Computed values

Si-substituted Hf0.75Zr0.25O2 (monoclinic, P21/c) with a Si cation fraction of 3.12%, stress-free, Hf23Zr8SiO64 SQS supercell, one configuration
functional: r2SCAN+rVV10
mean Born effective charge on Si atoms: 4.33 e
mean Born effective charge on Hf atoms: 5.13 e
mean Born effective charge on Zr atoms: 5.23 e
mean Born effective charge on O atoms: -2.57 e